crystal; system; functional; remark; base-10 logarithm of the forward rate constant in s⁻¹ at 150 °C, with the adsorbed state as the initial state; base-10 logarithm of the forward rate constant in s⁻¹ at 250 °C, with the adsorbed state as the initial state; base-10 logarithm of the forward rate constant in s⁻¹ at 350 °C, with the adsorbed state as the initial state
HfF4(100) carrying one additional HfF4 formula unit; ligand transfer F* + TiCl4 → Cl* + TiFCl3, which hands Cl to the added Hf atom (originally bonded to 6 F), in-plane supercell area: 1.52 nm2; transition-state theory on ωB97M-V//r2SCAN+rVV10; "r2SCAN+rVV10 missed its lab check on barriers; a higher saddle may lie on the way; the products lie above the transition state"; 10.7; 11.0; 11.3